Task: estimate the harmonic transition-state theory on r2SCAN+rVV10//rev-vdW-DF2 result for the reaction Ni(tmeda)Cl2* → Ni(tmeda)Cl* + Cl* on Al/Ni-terminated NiAl(110) precovered with 7.3 CH3 per nm² (1.64 nm² cell, tmeda: tetramethylethylenediamine) (remark: the same calculation in rev-vdW-DF2 missed its lab check on clean surfaces' barriers; any barrier to entering the layer is left out; only an estimate, as no saddle converged; may be too fast, as any rise to the separated fragments isn't counted; may be bound too weakly, as this method favours another spin).
Answer: log10 of the reactive uptake coefficient at 300 °C, excluding site blocking by the layer -2.5